Relaxed structures from a DFT study of O on C's site at the single Shockley stacking fault (3,1) on (0001) in SiC (P63mc); 4H polytype

They can include metastable forms, forms that only their symmetry keeps from distorting, and reference structures, such as a clean host or a free molecule. Many lattices were held, and may come from another functional. Learned potentials proposed many of the starting structures, and made any amorphous part.

A periodic cell with the fault and a point defect at one site (143 C, 1 O and 144 Si atoms), relaxed in r2SCAN:
288
Lattice="9.2277 -5.3276 0 0 10.6552 0 -1.538 -0.8879 30.2142" pbc="T T T"
Si 3.043 -0.008 0.034
Si 6.131 -0.022 0.005
Si 9.217 -0.012 0
Si 1.527 2.663 0.022
Si 4.604 2.654 0.008
Si 3.076 5.316 0.005
Si 6.15 5.319 0.021
Si 4.606 7.981 0.005
O 8.822 4.868 1.524
C 4.603 -2.648 1.895
C 7.711 -2.649 1.876
C 2.995 0.034 1.924
C 6.118 -0.019 1.897
C 7.643 2.59 1.883
C 4.613 2.676 1.899
C 1.574 2.764 1.898
C -0.006 5.343 1.893
C 3.104 5.36 1.896
C 6.214 5.356 1.917
C 1.526 8.001 1.868
Si 7.865 -4.404 2.542
Si 6.149 -1.787 2.516
Si 3.056 -1.747 2.521
Si 4.576 0.898 2.529
Si 7.658 0.851 2.52
Si 0.013 3.576 2.516
Si 3.1 3.591 2.527
Si 6.155 3.564 2.518
Si 1.547 6.219 2.512
Si 4.651 6.235 2.522
Si -0.053 8.756 2.461
Si 1.459 1.047 2.645
C 0.004 8.925 4.339
C 7.719 -4.433 4.424
C 3.079 -1.76 4.405
C 6.165 -1.769 4.405
C 4.626 0.902 4.415
C 7.697 0.894 4.405
C 0.012 3.562 4.408
C 3.096 3.576 4.417
C 6.163 3.563 4.407
C 1.549 6.233 4.398
C 4.631 6.233 4.409
C 1.591 0.938 4.506
Si 6.171 -3.543 5.034
Si 1.553 -0.854 5.032
Si 4.625 -0.875 5.036
Si 7.702 -0.88 5.041
Si 6.163 1.787 5.037
Si 1.551 4.454 5.039
Si 4.63 4.46 5.042
Si 7.696 4.457 5.034
Si 0.009 7.123 5.013
Si 3.09 7.12 5.034
Si 0.023 1.791 5.066
Si 3.112 1.806 5.075
C 6.167 -3.536 6.932
C 1.546 -0.874 6.928
C 4.625 -0.872 6.932
C 7.702 -0.873 6.933
C 6.166 1.791 6.932
C 1.551 4.456 6.934
C 4.631 4.459 6.935
C 7.706 4.453 6.927
C 0.013 7.127 6.913
C 3.089 7.119 6.928
C 0.012 1.798 6.953
C 3.106 1.803 6.962
Si 7.704 0.905 7.549
Si 1.55 6.233 7.548
Si 7.703 -4.424 7.558
Si 3.086 -1.761 7.552
Si 6.164 -1.761 7.555
Si 1.556 0.908 7.557
Si 4.632 0.904 7.565
Si 0.012 3.57 7.564
Si 3.094 3.574 7.567
Si 6.166 3.566 7.555
Si 4.629 6.233 7.555
Si 0.013 8.896 7.554
C 7.7 -4.429 9.445
C 3.087 -1.763 9.441
C 6.163 -1.763 9.443
C 1.551 0.9 9.446
C 4.629 0.899 9.45
C 7.704 0.902 9.439
C 0.011 3.567 9.449
C 6.163 3.564 9.443
C 1.547 6.231 9.439
C 4.625 6.23 9.443
C 0.011 8.892 9.442
C 3.087 3.569 9.451
Si 4.625 -2.651 10.073
Si 7.7 -2.652 10.074
Si 0.011 0.012 10.073
Si 3.088 0.012 10.075
Si 6.166 0.011 10.074
Si 1.549 2.677 10.075
Si 4.625 2.676 10.075
Si 7.701 2.676 10.072
Si 0.011 5.342 10.074
Si 3.086 5.343 10.074
Si 6.162 5.339 10.074
Si 1.548 8.004 10.072
C 4.622 -2.655 11.967
C 7.698 -2.656 11.967
C 0.009 0.008 11.967
C 3.085 0.008 11.968
C 6.163 0.009 11.968
C 1.546 2.672 11.969
C 4.623 2.673 11.968
C 7.698 2.672 11.967
C 0.009 5.337 11.968
C 3.084 5.338 11.968
C 6.159 5.336 11.968
C 1.546 8.001 11.966
Si 7.698 -4.432 12.59
Si 3.084 -1.768 12.59
Si 6.16 -1.768 12.59
Si 1.546 0.896 12.59
Si 4.623 0.896 12.59
Si 7.699 0.896 12.591
Si 0.008 3.56 12.59
Si 3.084 3.561 12.59
Si 6.16 3.56 12.59
Si 1.546 6.225 12.591
Si 4.622 6.224 12.59
Si 0.008 8.887 12.59
C 7.695 -4.435 14.478
C 3.081 -1.772 14.478
C 6.157 -1.771 14.478
C 1.544 0.892 14.478
C 4.62 0.892 14.478
C 7.696 0.893 14.479
C 0.006 3.556 14.478
C 3.082 3.557 14.478
C 6.158 3.556 14.479
C 1.544 6.22 14.479
C 4.62 6.22 14.479
C 0.006 8.884 14.478
Si 6.157 -3.548 15.103
Si 1.543 -0.884 15.103
Si 4.619 -0.884 15.103
Si 7.695 -0.884 15.103
Si 0.005 1.78 15.103
Si 3.081 1.78 15.102
Si 6.157 1.78 15.103
Si 1.543 4.444 15.103
Si 4.619 4.444 15.103
Si 7.695 4.443 15.103
Si 0.005 7.107 15.104
Si 3.081 7.107 15.103
C 6.155 -3.551 16.992
C 1.541 -0.888 16.991
C 4.616 -0.888 16.991
C 7.692 -0.888 16.991
C 0.003 1.776 16.991
C 3.079 1.776 16.991
C 6.154 1.776 16.992
C 1.541 4.44 16.991
C 4.617 4.44 16.991
C 7.692 4.44 16.991
C 0.003 7.104 16.992
C 3.079 7.104 16.991
Si 4.616 -2.664 17.621
Si 7.692 -2.664 17.621
Si 0.002 0 17.621
Si 3.078 0 17.62
Si 6.154 0 17.621
Si 1.54 2.663 17.62
Si 4.616 2.664 17.621
Si 7.692 2.664 17.621
Si 0.002 5.327 17.621
Si 3.078 5.327 17.621
Si 6.154 5.327 17.621
Si 1.54 7.991 17.621
C 4.613 -2.668 19.514
C 7.689 -2.668 19.514
C 0 -0.004 19.514
C 3.075 -0.004 19.513
C 6.151 -0.004 19.514
C 1.537 2.66 19.513
C 4.613 2.66 19.514
C 7.689 2.66 19.514
C 0 5.324 19.514
C 3.075 5.324 19.514
C 6.151 5.324 19.514
C 1.537 7.988 19.514
Si 6.151 -3.556 20.142
Si 1.537 -0.892 20.142
Si 4.612 -0.892 20.142
Si 7.689 -0.892 20.142
Si -0.001 1.771 20.142
Si 3.075 1.771 20.142
Si 6.151 1.772 20.142
Si 1.537 4.434 20.142
Si 4.613 4.435 20.142
Si 7.689 4.435 20.142
Si -0.001 7.099 20.142
Si 3.075 7.099 20.142
C 6.148 -3.56 22.035
C 1.534 -0.896 22.036
C 4.608 -0.896 22.035
C 7.686 -0.896 22.035
C -0.004 1.768 22.035
C 3.072 1.767 22.035
C 6.148 1.767 22.035
C 1.535 4.43 22.035
C 4.61 4.431 22.035
C 7.686 4.432 22.035
C -0.003 7.095 22.035
C 3.072 7.095 22.035
Si 4.609 -2.673 22.658
Si 7.686 -2.672 22.658
Si -0.004 -0.009 22.659
Si 3.07 -0.009 22.661
Si 6.145 -0.01 22.657
Si 1.534 2.653 22.66
Si 4.609 2.654 22.658
Si 7.686 2.655 22.658
Si -0.003 5.318 22.656
Si 3.071 5.318 22.659
Si 6.148 5.319 22.658
Si 1.534 7.982 22.659
C 4.606 -2.676 24.545
C 7.684 -2.676 24.545
C -0.007 -0.012 24.546
C 6.141 -0.014 24.542
C 1.532 2.649 24.549
C 7.684 2.649 24.545
C 4.605 2.65 24.545
C -0.004 5.313 24.542
C 3.068 5.314 24.546
C 6.145 5.316 24.545
C 1.532 7.979 24.547
C 3.067 -0.012 24.55
Si 7.683 -4.452 25.175
Si 3.069 -1.788 25.179
Si 6.144 -1.791 25.174
Si 1.527 0.873 25.184
Si 4.604 0.875 25.179
Si 7.682 0.867 25.165
Si -0.006 3.538 25.175
Si 3.068 3.539 25.179
Si 6.143 3.538 25.171
Si 1.531 6.203 25.178
Si 4.605 6.203 25.173
Si -0.006 8.867 25.175
C 7.679 -4.454 27.069
C 3.067 -1.789 27.073
C 6.142 -1.796 27.066
C 1.521 0.868 27.086
C 4.6 0.872 27.075
C 7.679 0.853 27.051
C -0.006 3.534 27.068
C 3.066 3.536 27.073
C 6.142 3.534 27.063
C 1.53 6.202 27.074
C 4.601 6.201 27.066
C -0.01 8.862 27.069
Si 4.605 -2.68 27.694
Si 7.683 -2.677 27.692
Si -0.022 -0.02 27.706
Si 3.062 -0.017 27.707
Si 6.138 -0.024 27.688
Si 1.529 2.649 27.7
Si 4.604 2.65 27.697
Si 7.68 2.622 27.654
Si -0.007 5.307 27.689
Si 3.068 5.312 27.699
Si 6.137 5.315 27.677
Si 1.531 7.979 27.698
C 7.678 2.594 29.522
C 4.606 -2.683 29.579
C 7.686 -2.674 29.577
C -0.05 -0.03 29.627
C 3.051 -0.015 29.597
C 6.133 -0.031 29.573
C 1.529 2.647 29.584
C 4.606 2.653 29.586
C -0.005 5.305 29.578
C 3.073 5.314 29.587
C 6.139 5.315 29.567
C 1.53 7.985 29.587
Si 7.627 4.347 30.089
Si 6.153 -3.558 30.207
Si 6.128 1.735 30.199
Si -0.001 7.08 30.188

A periodic cell with the fault and a point defect at one site (143 C, 1 O and 144 Si atoms), relaxed in r2SCAN:
288
Lattice="9.2277 -5.3276 0 0 10.6552 0 -1.538 -0.8879 30.2142" pbc="T T T"
Si 9.023 -5.208 0.042
Si 3.039 0.016 0.016
Si 9.205 0.014 0
Si 1.507 2.66 0.016
Si 4.591 2.678 0
Si 7.678 2.695 0.016
Si 1.507 8.017 0.016
C 7.682 -2.625 1.847
C 6.115 5.317 1.847
C 4.636 -2.675 1.886
C 3.168 -0.017 1.906
C 6.189 0.017 1.892
C 1.53 2.589 1.918
C 4.638 2.656 1.896
C 7.751 2.709 1.918
C 0.02 5.312 1.896
C 3.08 5.288 1.892
C 1.599 7.921 1.906
Si 7.7 -4.445 2.286
O 0.559 -0.322 2.318
Si 3.119 -1.8 2.525
Si 6.167 -1.769 2.505
Si 4.674 0.888 2.525
Si 7.728 0.891 2.526
Si 0.002 3.529 2.515
Si 3.093 3.519 2.526
Si 6.173 3.563 2.515
Si 1.568 6.165 2.525
Si 4.616 6.2 2.505
Si 1.709 0.841 2.625
Si 0.127 8.755 2.625
C 7.764 -4.482 4.283
C 3.111 -1.795 4.412
C 6.185 -1.793 4.391
C 4.658 0.875 4.416
C 7.725 0.87 4.413
C 0.026 3.532 4.401
C 3.109 3.531 4.413
C 6.182 3.54 4.4
C 1.572 6.185 4.416
C 4.646 6.197 4.391
C 1.614 0.88 4.468
C 0.045 8.819 4.468
Si 6.21 -3.585 4.978
Si 4.652 -0.907 5.039
Si 7.718 -0.909 5.033
Si 0.036 1.75 5.009
Si 6.191 1.764 5.041
Si 1.569 4.413 5.041
Si 4.647 4.426 5.033
Si 7.731 4.422 5.009
Si 3.112 7.081 5.039
Si 1.583 -0.913 5.067
Si 3.135 1.769 5.074
Si 0.036 7.057 5.075
C 6.193 -3.575 6.894
C 1.573 -0.908 6.948
C 4.646 -0.905 6.932
C 7.718 -0.905 6.927
C 0.027 1.754 6.914
C 6.186 1.762 6.934
C 1.567 4.417 6.934
C 4.643 4.424 6.926
C 7.722 4.428 6.913
C 3.107 7.085 6.931
C 3.117 1.763 6.954
C 0.032 7.075 6.954
Si 7.721 -4.457 7.543
Si 6.184 -1.8 7.542
Si 0.026 3.53 7.549
Si 6.184 3.54 7.548
Si 4.651 6.2 7.542
Si 3.109 -1.795 7.561
Si 1.567 0.874 7.555
Si 4.65 0.871 7.563
Si 7.717 0.867 7.563
Si 3.108 3.539 7.563
Si 1.571 6.193 7.563
Si 0.027 8.862 7.555
C 7.713 -4.453 9.434
C 3.1 -1.79 9.445
C 6.175 -1.794 9.434
C 1.559 0.877 9.442
C 4.64 0.873 9.447
C 7.711 0.872 9.446
C 0.022 3.537 9.438
C 3.101 3.541 9.446
C 6.176 3.54 9.437
C 1.564 6.2 9.447
C 4.641 6.204 9.434
C 0.02 8.866 9.442
Si 4.638 -2.678 10.071
Si 7.711 -2.678 10.069
Si 0.02 -0.012 10.071
Si 3.097 -0.012 10.073
Si 6.174 -0.017 10.074
Si 1.56 2.653 10.073
Si 4.638 2.652 10.073
Si 7.71 2.651 10.073
Si 0.022 5.313 10.073
Si 3.102 5.317 10.074
Si 6.175 5.316 10.069
Si 1.559 7.979 10.073
C 4.629 -2.673 11.965
C 7.704 -2.673 11.963
C 0.014 -0.008 11.964
C 3.09 -0.008 11.965
C 6.166 -0.011 11.966
C 1.552 2.656 11.965
C 4.629 2.656 11.965
C 7.704 2.655 11.965
C 0.015 5.318 11.966
C 3.093 5.32 11.966
C 6.166 5.32 11.963
C 1.552 7.983 11.965
Si 7.703 -4.447 12.588
Si 3.089 -1.784 12.589
Si 6.165 -1.785 12.59
Si 1.55 0.881 12.589
Si 4.627 0.88 12.589
Si 7.703 0.879 12.589
Si 0.013 3.543 12.589
Si 3.09 3.545 12.589
Si 6.165 3.545 12.589
Si 1.552 6.208 12.589
Si 4.628 6.208 12.59
Si 0.012 8.872 12.589
C 7.695 -4.443 14.476
C 3.082 -1.779 14.476
C 6.158 -1.78 14.477
C 1.543 0.885 14.476
C 4.62 0.884 14.476
C 7.695 0.884 14.477
C 0.005 3.548 14.477
C 3.082 3.549 14.477
C 6.158 3.549 14.477
C 1.544 6.212 14.476
C 4.62 6.212 14.477
C 0.006 8.876 14.477
Si 6.156 -3.554 15.103
Si 1.542 -0.89 15.102
Si 4.618 -0.891 15.102
Si 7.694 -0.891 15.103
Si 0.004 1.773 15.102
Si 3.08 1.773 15.102
Si 6.156 1.773 15.102
Si 1.542 4.437 15.102
Si 4.618 4.437 15.103
Si 7.694 4.437 15.102
Si 0.004 7.101 15.102
Si 3.08 7.101 15.102
C 6.149 -3.55 16.991
C 1.535 -0.886 16.99
C 4.611 -0.886 16.99
C 7.686 -0.886 16.99
C -0.003 1.777 16.99
C 3.073 1.778 16.99
C 6.149 1.778 16.99
C 1.535 4.441 16.99
C 4.611 4.441 16.99
C 7.687 4.442 16.99
C -0.003 7.105 16.99
C 3.073 7.105 16.99
Si 4.609 -2.661 17.621
Si 7.685 -2.661 17.621
Si -0.004 0.003 17.621
Si 3.071 0.003 17.62
Si 6.147 0.003 17.62
Si 1.533 2.666 17.62
Si 4.609 2.666 17.621
Si 7.685 2.666 17.621
Si -0.005 5.33 17.621
Si 3.071 5.33 17.621
Si 6.147 5.33 17.621
Si 1.533 7.994 17.62
C 4.601 -2.656 19.514
C 7.678 -2.657 19.513
C -0.012 0.007 19.513
C 3.064 0.008 19.513
C 6.14 0.008 19.513
C 1.526 2.671 19.513
C 4.602 2.671 19.513
C 7.678 2.671 19.513
C -0.013 5.335 19.513
C 3.063 5.334 19.514
C 6.14 5.335 19.513
C 1.526 7.999 19.513
Si 6.138 -3.544 20.142
Si 1.525 -0.88 20.143
Si 4.6 -0.878 20.143
Si 7.676 -0.88 20.143
Si -0.013 1.784 20.143
Si 3.062 1.784 20.143
Si 6.139 1.784 20.143
Si 1.523 4.447 20.143
Si 4.6 4.447 20.142
Si 7.677 4.448 20.143
Si -0.013 7.111 20.143
Si 3.062 7.112 20.142
C 6.131 -3.538 22.035
C 1.517 -0.875 22.036
C 4.593 -0.872 22.035
C 7.668 -0.875 22.036
C -0.021 1.788 22.036
C 3.054 1.789 22.036
C 6.132 1.789 22.036
C 1.514 4.451 22.035
C 4.592 4.452 22.035
C 7.669 4.452 22.035
C -0.021 7.116 22.036
C 3.054 7.117 22.035
Si 7.668 -2.65 22.66
Si 4.592 -2.647 22.656
Si -0.022 0.012 22.661
Si 3.053 0.015 22.662
Si 6.131 0.015 22.662
Si 1.515 2.676 22.662
Si 4.592 2.677 22.66
Si 7.669 2.678 22.661
Si -0.024 5.341 22.662
Si 3.051 5.339 22.656
Si 6.13 5.341 22.659
Si 1.515 8.006 22.661
C 4.584 -2.639 24.539
C 7.662 -2.645 24.546
C -0.029 0.016 24.548
C 3.044 0.02 24.55
C 4.585 2.68 24.547
C 7.663 2.683 24.548
C -0.032 5.347 24.55
C 3.041 5.342 24.539
C 6.121 5.346 24.545
C 1.507 8.011 24.548
C 6.125 0.02 24.551
C 1.508 2.679 24.551
Si 7.662 -4.421 25.175
Si 3.043 -1.756 25.176
Si 6.124 -1.756 25.177
Si 1.503 0.904 25.187
Si 4.584 0.905 25.179
Si 7.66 0.912 25.187
Si -0.028 3.571 25.179
Si 3.046 3.568 25.177
Si 6.123 3.568 25.175
Si 1.505 6.235 25.176
Si 4.573 6.24 25.158
Si -0.032 8.899 25.186
C 4.555 6.251 27.034
C 7.653 -4.418 27.066
C 3.035 -1.75 27.068
C 6.121 -1.752 27.073
C 1.491 0.903 27.088
C 4.579 0.905 27.073
C 7.654 0.923 27.088
C -0.031 3.576 27.073
C 3.041 3.569 27.073
C 6.115 3.575 27.066
C 1.496 6.24 27.068
C -0.037 8.902 27.084
Si 6.088 5.366 27.642
Si 4.572 -2.637 27.68
Si 7.661 -2.643 27.692
Si -0.055 0.013 27.726
Si 3.037 0.021 27.698
Si 6.12 0.025 27.702
Si 1.502 2.681 27.702
Si 4.583 2.68 27.692
Si 7.653 2.707 27.726
Si -0.036 5.353 27.698
Si 3.033 5.352 27.68
Si 1.501 8.014 27.7
C 6.028 5.4 29.479
C 4.567 -2.623 29.566
C 7.668 -2.646 29.58
C -0.077 0.004 29.637
C 3.036 0.021 29.584
C 6.126 0.027 29.593
C 1.503 2.675 29.593
C 4.588 2.677 29.58
C 7.648 2.73 29.637
C 3.018 5.35 29.566
C -0.037 5.354 29.584
C 1.504 8.012 29.593
Si 3.048 -3.535 30.206
Si 6.103 -3.507 30.169
Si 4.586 -0.859 30.21
Si 1.5 4.451 30.21
Si 4.551 4.462 30.169
